Task: estimate the PBEsol result for neutral B at an interstitial site in half-Heusler BiPtLa [F-43m, no. 216] (periodic cell with 24 atoms) (remark: doubtful: the moment doesn't fit the electron count, so bands are partly filled on this k-mesh).
Answer: total spin moment per cell 0.650 Bohr magnetons and largest single-site spin moment (m$_{max}$) 0.192 Bohr magnetons

Q: What does PBEsol give for substitutional P on the Se site (next to 2 Mo and 1 W) in a sheet of MoW$_{2}$S$_{4}$Se$_{2}$ (on 1 of 6 sublattice sites) (remark: doubtful: the moment doesn't fit the electron count, so bands are partly filled on this k-mesh)?
A: The total spin moment per cell is 0.529 Bohr magnetons and the largest single-site spin moment (m$_{max}$) is 0.048 Bohr magnetons.

Q: What does RPBE give for substitutional N on the O site (site 5 of 6) in ordered Sn$_{0.5}$Si$_{0.5}$O$_{2}$ [P2, no. 3] (with 4.17% nitrogen)?
A: The total spin moment per cell is 1 Bohr magnetons and the largest single-site spin moment (m$_{max}$) is 0.512 Bohr magnetons.

Q: What does PBE+D3(BJ) give for substitutional Cd on the Ga site in ordered Ga$_{0.5}$Al$_{0.5}$P [P3m1, no. 156] (on 1 of 9 sublattice sites) (remark: doubtful)?
A: The total spin moment per cell is 0.208 Bohr magnetons and the largest single-site spin moment (m$_{max}$) is 0.034 Bohr magnetons.

Task: estimate the rev-vdW-DF2 result for substitutional N on the O site (site 6 of 6) in ordered W$_{0.5}$Mo$_{0.5}$O$_{3}$ [P2$_{1}$/m, no. 11] (with 4.17% nitrogen).
Answer: total spin moment per cell 1 Bohr magnetons and largest single-site spin moment (m$_{max}$) 0.509 Bohr magnetons

Task: estimate the LAK result for a neutral P interstitial in ordered GaP$_{0.25}$Sb$_{0.75}$ [Amm2, no. 38] (periodic cell with 32 atoms) (remark: doubtful).
Answer: total spin moment per cell 0.481 Bohr magnetons and largest single-site spin moment (m$_{max}$) 0.100 Bohr magnetons

Q: What does LDA give for a neutral Pb vacancy defect in ordered Sn$_{0.5}$Si$_{1.5}$Ge$_{3}$Pb [P31m, no. 157] (periodic cell with 36 atoms) (remark: doubtful)?
A: The total spin moment per cell is 0.000 Bohr magnetons.

Q: What does HSE03 give for substitutional Ge on the Al site in zinc blende AlN (on 1 of 27 sublattice sites) (remark: doubtful)?
A: The total spin moment per cell is 0.000 Bohr magnetons and the largest single-site spin moment (m$_{max}$) is 0.000 Bohr magnetons.

Q: What does PBEsol give for substitutional C on the N site (site 1 of 4) in InSc$_{5}$N$_{6}$ [Cmmm, no. 65] (on 1 of 12 sublattice sites) (remark: doubtful)?
A: The total spin moment per cell is 0.197 Bohr magnetons and the largest single-site spin moment (m$_{max}$) is 0.085 Bohr magnetons.

Task: estimate the PBEsol result for a neutral Zn vacancy (site 1 of 3) in CdZn3S2Se2 [P3m1] (32-atom cell) (remark: doubtful).
Answer: total spin moment per cell 0.276 Bohr magnetons and largest single-site spin moment (m$_{max}$) 0.065 Bohr magnetons

Q: What does revPBE give for substitutional N on the O site (site 2 of 2) in ZrBaO$_{3}$ [I4/mcm, no. 140] (with 8.33% nitrogen)?
A: The total spin moment per cell is 1 Bohr magnetons and the largest single-site spin moment (m$_{max}$) is 0.736 Bohr magnetons.

Task: estimate the r2SCAN+rVV10 result for substitutional Hg on the Al site in AlIn$_{2}$N$_{3}$ [P3m1, no. 156] (on 1 of 4 sublattice sites).
Answer: total spin moment per cell 1 Bohr magnetons and largest single-site spin moment (m$_{max}$) 0.384 Bohr magnetons

Task: estimate the PBEsol result for substitutional Se on the Br site (site 3 of 3) in monoclinic SnK$_{2}$Br$_{6}$ (with 8.33% selenium).
Answer: total spin moment per cell 1 Bohr magnetons and largest single-site spin moment (m$_{max}$) 0.459 Bohr magnetons

Q: What does WC give for Bi substituting for Sn (site 2 of 2) in Sn3GeO8 [P2/m] (1 in 6) (remark: doubtful)?
A: The total spin moment per cell is 0.120 Bohr magnetons and the largest single-site spin moment (m$_{max}$) is 0.025 Bohr magnetons.

Q: What does PW91 give for substitutional Ta on the Zr site (site 1 of 2) in a sheet of ordered ZrNCl$_{0.5}$Br$_{0.5}$ (on 1 of 8 sublattice sites) (remark: doubtful: the moment doesn't fit the electron count, so bands are partly filled on this k-mesh)?
A: The total spin moment per cell is 0.555 Bohr magnetons and the largest single-site spin moment (m$_{max}$) is 0.070 Bohr magnetons.

Q: What does LDA give for substitutional C on the N site in cubic spinel Ge$_{3}$N$_{4}$ (on 1 of 16 sublattice sites) (remark: doubtful: the cell isn't fully relaxed)?
A: The total spin moment per cell is 0.493 Bohr magnetons and the largest single-site spin moment (m$_{max}$) is 0.207 Bohr magnetons.

Q: What does PBE give for a neutral Pt vacancy defect in vacancy-ordered double perovskite PtCs$_{2}$Cl$_{6}$ (periodic cell with 36 atoms)?
A: The total spin moment per cell is 4 Bohr magnetons and the largest single-site spin moment (m$_{max}$) is 0.802 Bohr magnetons.

Task: estimate the r2SCAN result for substitutional Br on the S site (5-fold site) in a sheet of ordered Sb$_{2}$S$_{1.5}$Te$_{1.5}$ (on 1 of 6 sublattice sites) (remark: doubtful).
Answer: total spin moment per cell 0.209 Bohr magnetons and largest single-site spin moment (m$_{max}$) 0.017 Bohr magnetons

Task: estimate the r2SCAN result for a neutral bromine antisite on the arsenic site in Sr3AsBr3 [Pm-3m] (periodic cell with 28 atoms) (remark: doubtful).
Answer: total spin moment per cell 0.122 Bohr magnetons and largest single-site spin moment (m$_{max}$) 0.003 Bohr magnetons

Task: estimate the PBE result for substitutional Fe on the Pt site in L10 PdPt [P4/mmm, no. 123] (doped with 12.5% iron and biaxially strained by -0.75% in the (001) plane).
Answer: total spin moment per cell 6.273 Bohr magnetons and largest single-site spin moment (m$_{max}$) 3.288 Bohr magnetons

Task: estimate the PBEsol result for substitutional Zr on the Ti site in NbTiO$_{4}$ [I-4m2, no. 119] (on 1 of 5 sublattice sites).
Answer: total spin moment per cell 3.006 Bohr magnetons and largest single-site spin moment (m$_{max}$) 0.355 Bohr magnetons

Q: What does r2SCAN+rVV10 give for a neutral Cl vacancy (site 2 of 2) in AlCl3 [C2/m] (under +2.4% of biaxial strain in the (001) plane, 32-atom cell)?
A: The total spin moment per cell is 1 Bohr magnetons and the largest single-site spin moment (m$_{max}$) is 0.093 Bohr magnetons.

Q: What does r2SCAN give for substitutional B on the C site in dolomite (MgCaC$_{2}$O$_{6}$) (on 1 of 8 sublattice sites)?
A: The total spin moment per cell is 1 Bohr magnetons and the largest single-site spin moment (m$_{max}$) is 0.268 Bohr magnetons.

Task: estimate the PBE result for substitutional Ru on the Nb site in rhombohedral NbKO$_{3}$ (on 1 of 7 sublattice sites).
Answer: total spin moment per cell 3.002 Bohr magnetons and largest single-site spin moment (m$_{max}$) 1.745 Bohr magnetons

Task: estimate the LDA result for substitutional Al on the Sn site in ordered Sn$_{0.25}$Si$_{0.75}$C [P-43m, no. 215] (on 1 of 8 sublattice sites) (remark: doubtful).
Answer: total spin moment per cell 0.953 Bohr magnetons

Task: estimate the r2SCAN result for substitutional P on the S site in O3-type CrNaS$_{2}$ (on 1 of 14 sublattice sites).
Answer: total spin moment per cell 20 Bohr magnetons and largest single-site spin moment (m$_{max}$) 2.812 Bohr magnetons

Q: What does PBEsol give for a neutral Cd vacancy defect in spinel In$_{2}$CdO$_{4}$ [Fd-3m, no. 227] (periodic cell with 28 atoms)?
A: The total spin moment per cell is 2 Bohr magnetons and the largest single-site spin moment (m$_{max}$) is 0.415 Bohr magnetons.

Task: estimate the PBE result for a neutral As vacancy defect in In$_{3}$P$_{2}$As [P3m1, no. 156] (periodic cell with 24 atoms) (remark: doubtful).
Answer: total spin moment per cell 0.493 Bohr magnetons and largest single-site spin moment (m$_{max}$) 0.029 Bohr magnetons

Task: estimate the r2SCAN+D3(BJ) result for substitutional As on the S site (next to 3 Ti) in TiSnS$_{4}$ [P-3m1, no. 164] (with 6.25% arsenic) (remark: doubtful: the moment doesn't fit the electron count, so bands are partly filled on this k-mesh).
Answer: total spin moment per cell 0.555 Bohr magnetons and largest single-site spin moment (m$_{max}$) 0.137 Bohr magnetons

Q: What does r2SCAN give for substitutional N on the O site (site 2 of 3) in MoO$_{3}$-II (on 1 of 24 sublattice sites)?
A: The total spin moment per cell is 1 Bohr magnetons and the largest single-site spin moment (m$_{max}$) is 0.621 Bohr magnetons.

Q: What does r2SCAN+rVV10 give for a neutral As vacancy defect (4-fold site) in Zn$_{4}$RbAs$_{3}$ [P4/mmm, no. 123] (periodic cell with 32 atoms) (remark: doubtful: the moment doesn't fit the electron count, so bands are partly filled on this k-mesh)?
A: The total spin moment per cell is 0.782 Bohr magnetons and the largest single-site spin moment (m$_{max}$) is 0.054 Bohr magnetons.

Q: What does WC give for substitutional La on the Ca site in CaHF [F-43m, no. 216] (on 1 of 8 sublattice sites)?
A: The total spin moment per cell is 1 Bohr magnetons and the largest single-site spin moment (m$_{max}$) is 0.258 Bohr magnetons.